Compound, Symmetry, System, Functional, Calculated energy gap [eV]
Z-phase CrNTa, -, -, HISS, 0.0
O2Sr, Pna2_1, in the unit cell of CaO2, mBJ, 5.9
AlCa4Ga2, R-3m, -, HSE06 hybrid DFT, 0.0
Al3IrTi, P3m1, -, optB86b-vdW, 0.0